Simulation summary

When MgZn7Se2Te6 in P1 is calculated with HSE06, the computed width of the largest electronic gap close to EF is 2.043 eV and the computed HOMO-LUMO gap is 2.043 eV.
We ran HSE06 on SnSi2Ge3 in Pm and found that its computed width of the largest electronic gap close to EF is 0.758 eV and its computed HOMO-LUMO gap is 0.758 eV.
When chalcopyrite AgInSe2 in I-42d is calculated with r2SCAN+D3(BJ), the computed width of the largest electronic gap close to EF is 0.412 eV and the computed HOMO-LUMO gap is 0.412 eV. When it is measured, the band gap is 1.24 eV (chalcopyrite, direct).
When Hf replacing Zr in PbZrO3 in Pbam (1/8 substitution) is calculated with HSE06, the computed width of the largest electronic gap close to EF is 3.922 eV and the computed HOMO-LUMO gap is 3.922 eV.
We ran TASK on SrGa2O4 in Ama2 and found that its computed width of the largest electronic gap close to EF is 4.888 eV and its computed HOMO-LUMO gap is 4.888 eV. In experiments on SrGa2O4 (phase not stated), the optical gap is 4.7 eV (optical absorption).
When S replacing Se in a sheet of CrSeBr (1/12 substitution) is calculated with PBEsol, the computed width of the largest electronic gap close to EF is 0.244 eV and the computed HOMO-LUMO gap is 0.244 eV.
We ran GW (G₀W₀@r2SCAN) on Se replacing Cl in KAgRuCl6 in P312 (with 5.56% selenium) and found that its computed width of the largest electronic gap close to EF is 1.133 eV and its computed HOMO-LUMO gap is 1.099 eV.
We ran HSE06 on Ba replacing Y in YPb2SbO6 in C2/m (1/4 substitution) and found that its computed width of the largest electronic gap close to EF is 3.159 eV and its computed HOMO-LUMO gap is 0.000 eV.